With r²SCAN+rVV10, we obtain for amorphous Ge36Si17Sb16Te31 (remark: a learned potential made the glass) a harmonic heat capacity (100 K) of 0.187 J/(g K), a harmonic heat capacity (150 K) of 0.223 J/(g K), a harmonic heat capacity (200 K) of 0.242 J/(g K), a harmonic heat capacity (250 K) of 0.253 J/(g K), a harmonic heat capacity (300 K) of 0.260 J/(g K) and a harmonic heat capacity (400 K) of 0.267 J/(g K).